First-principles data

Within r2SCAN on HSE06 geometries, vanadium (V, which isn't a vacancy) on La's site in hexagonal La2O3 in P-3m1 (charge +1, spin 1/2, about Cs symmetry, nucleus: La with 7 O at 2.36 to 2.64 Å, 4.0 Å from the atom with the most spin, mean of 2 alike) (remark: hardly checked against measurements for such a metal; the isotropic part lacks core polarization) is found to have an A_iso(¹³⁹La) of -1.42 MHz and a ¹³⁹La dipolar hyperfine term A_dip (A∥ = A_iso + 2A_dip) of -0.42 MHz.

gaseous ScH(NEtMe)2 (name: bis(ethylmethylamido)hydridoscandium) was studied in PBE0-D3(BJ)//ωB97X-D3(BJ) (remark: not checked against measurements), where its vertical ionization energy equals 7.46 eV, its IE_ad (rearranged cation structure) equals 7.00 eV, its EA_adiab equals 0.37 eV and its negative-ion vertical detachment energy equals 0.58 eV.

Na replacing Ti (Na(Ti)) in Ru1 Ti1 in #221 was studied in r²SCAN, where its QTAIM atomic charge q(Na) equals 0.72 e, its μ(Na) equals 0 μ_B, its relaxation volume equals 1.5 Å³, its shortest sodium-ruthenium distance equals 2.73 Å and its shortest sodium-titanium distance equals 3.03 Å.

Within r²SCAN, a P antisite on the In site paired with a P antisite on the In site (P(In)–P(In)) in zinc-blende InP (charge 0, C1 symmetry, local vibrational mode: the 15th highest of 15 found about its light atoms, in a phonon gap) (remark: its lab check passed, but had no case like this; further local modes may be missing) is found to have a harmonic wavenumber ν̃ of 184 cm⁻¹.

A Ga atom (bonded to 3 O at 1.83 to 1.88 Å and 1 N at 1.87 Å; bonded to the added N; 1.0 Å into the amorphous In3GaZn2O8 from the interface) at N on O's site with added H (charge 0; 0.9 Å into the amorphous In3GaZn2O8 from the interface) in a stack of amorphous HfO2 on amorphous In3GaZn2O8 was studied in PBEsol ΔSCF on HSE06 geometries (remark: atoms' shifts narrowly missed their lab check; one small model of the interface), where its Ga 2p BE shift (reference: mean peak position inside the amorphous In₃GaZn₂O₈, defect absent) equals -0.10 eV, its ΔE_init(Ga 2p) relative to the mean binding energy inside defect-free a-In₃GaZn₂O₈ equals 0.06 eV and its Ga 2p final-state shift, referenced to the mean peak position in the interior of the pristine amorphous In₃GaZn₂O₈ equals -0.16 eV.

the reaction HCO* → CH* + O* on Si-terminated Mo5Si3(110) was studied in r2SCAN+rVV10//rev-vdW-DF2 (remark: the same calculation in rev-vdW-DF2 missed its lab check), where its forward activation barrier from the adsorbed reactant equals 0.65 eV.

SiHMe3 adsorbed on hydroxylated monoclinic HfO2(001), with 7.6 bridging OH per nm² (molecular adsorbate, areal density 0.95 nm⁻²) was studied in r2SCAN+rVV10 (remark: not checked against measurements), where its adsorption energy, negative when adsorption is favourable equals -0.70 eV.

Al on Si's site next to Te on Si's site in diamond cubic Si in Fd-3m (charge 0, spin 1/2, about C3v symmetry, nucleus: Si with 4 Si at 2.36 Å, 4.49 Å from the atom with the most spin, mean of 3 alike) was studied in PBEsol on HSE06 geometries (remark: the cell is far too small for this state; the isotropic part lacks core polarization), where its isotropic part of the ²⁹Si hyperfine tensor equals -23.7 MHz and its ²⁹Si anisotropic HFCC A_aniso (A∥ = A_iso + 2A_aniso) equals 0.04 MHz.

Within B3LYP-D4/C-PCM, the second transition state of Ti-O bond breaking during aqueous etching of TiO₂ with H₂SO₄ (modeled by the Ti(OH)₃-OTi(OH)₃ cluster) (3 further explicit waters, etchant at 1 mol/L, its parts already together, a path on which the metal first binds the new group; at this point: H transfer) is found to have a r(Ti–O_leaving) of 1.959 Å and an imaginary frequency (absolute value) of 736 cm⁻¹.

Within harmonic transition-state theory on rev-vdW-DF2, the reaction SiH₃Cl* → SiH₂Cl* + H* on Co/Si-terminated CoSi(100) precovered with 1.9 (EtCp) per nm² (cell cross-section 1.56 nm^2) (remark: this method missed its lab check on clean surfaces' barriers; it may split as it lands) is found to have a log10 of the rate constant of the forward reaction in s⁻¹ at 200 °C of 8.9, a log10 of the rate constant of the forward reaction in s⁻¹ at 300 °C of 9.8 and a log10 of the rate constant of the forward reaction in s⁻¹ at 400 °C of 10.3.

An O atom (bonded to 1 In and 3 Zn; 3.86 Å from the defect) at interstitial H (charge +1; as a hydroxyl; nearest metals Zn at 2.3 Å, Zn at 2.4 Å, Zn at 2.5 Å, Ga at 2.8 Å and Zn at 2.8 Å) in amorphous In-Ga-Zn oxide (In:Ga:Zn = 1:3:6) was studied in r²SCAN (remark: not checked against measurements; a learned potential made the glass; without the cell's charged background, about 0.2 eV higher per unit of positive charge; with the core hole its sign may differ), where its initial-state O 1s core-level binding energy shift relative to the O average in the defect-free film equals 0.01 eV and its O 1s binding energy shift in the initial-state approximation, relative to the same atom without the defect equals 0.34 eV.

Within r²SCAN, an O atom (bonded to 3 Ga; 3.10 Å from the defect) at interstitial H (charge +1; as a hydroxyl; nearest metals Ga at 2.4 Å, Ga at 2.5 Å, Ga at 3.0 Å, Ga at 3.1 Å and Ga at 3.2 Å) in amorphous Ga2O3 (remark: not checked against measurements; a learned potential made the glass; without the cell's charged background, about 0.2 eV higher per unit of positive charge; with the core hole its sign may differ) is found to have an initial-state O 1s core-level binding energy shift relative to the O average in the defect-free film of 0.04 eV and an O 1s binding energy shift in the initial-state approximation, relative to the same atom without the defect of 0.12 eV.

Within PBEsol on HSE06 geometries, B replacing Al paired with O replacing N (B(Al)–O(N)) in wurtzite AlN (charge 0, spin 1/2, about Cs symmetry, nucleus: N with 1 B at 1.59 Å and 3 Al at 1.92 Å, 1.59 Å from the atom with the most spin, mean of 2 alike) is found to have an isotropic hyperfine parameter A_iso of ¹⁴N of 12.5 MHz, an axial part b of the ¹⁴N hyperfine interaction (A∥ = a_iso + 2b) of 2.18 MHz, a ¹⁴N NQCC of 1.34 MHz and a Voronoi spin population of the atom of 0.051 electrons.

the aqueous cleavage of the Si-O bond of SiF3-OAl(OH)2(H2O) (a cluster model of a silicate of Al) by HF (3 further explicit waters, etchant at 1 mol/L, associative path) was studied in PBE0-D3(BJ)/SMD//B3LYP-D4 (remark: this method missed its lab check; the change with temperature is unreliable; the metal has fewer neighbors than in many solids, so may react far more easily than its film; the metal may hold too few waters; forms with a further bridge, which can be much lower, were left out), where its base-10 logarithm of the per-bond Eyring rate in s⁻¹ at 80 °C and an etchant concentration of 1 mol L⁻¹ equals 5.1.

Within PBE0-D3(BJ)//ωB97X-D3(BJ), the gas-phase reaction CuI + CH₃CH(CH₃)OH → Cu(CH₃CH(CH₃)O) + HI (remark: the same calculation in ωB97M-V missed its lab check on transition metals' reaction enthalpies) is found to have a H(products) − H(reactants) at 298 K of 166.0 kJ/mol.

Within r2SCAN+rVV10, a free-standing (111) film of 6 cation layers cut from monoclinic (P21/c) ZrO2 (bare, doped with 1 Si for Zr per 49 Å² cell, dopants in the middle layers) (remark: not checked against measurements) is found to have a Si solution energy E_sol (α-cristobalite as source, monoclinic ZrO₂ as by-product) of 2.079 eV per Si and a vacuum-level step change abs(ΔE_vac(doped) − ΔE_vac(undoped)) of 0.42 eV.